Computed values

BaGe in Cmcm; r2SCAN meta-GGA; density of states within about 0.2 eV of the Fermi level: 0.269 states/eV per atom
semi-Heusler CuMnSb; WC (remark: not the ground state); density of states within about 0.2 eV of the Fermi level: 0.477 states/eV per atom; mean Fermi velocity: 5.687 10⁵ m/s; spin polarisation near the Fermi level: -30.00 %; largest spin moment on one atom: 3.840 μB [experiment: ordered moment = 3.9 μB (cubic, for Mn, 4.2 K)]